{"formula": "isolated neutral S–Cr atom pair", "case": "lowest electronic state found, classical scattering by the repulsive part of the potential, by centre-of-mass energy", "xc": "scalar-relativistic MP2", "remark": "not checked against measurements", "momentum-transfer cross section at 100 eV [Å²]": 3.00, "momentum-transfer cross section at 300 eV [Å²]": 1.83, "momentum-transfer cross section at 1000 eV [Å²]": 0.895, "momentum-transfer cross section at 3000 eV [Å²]": 0.405}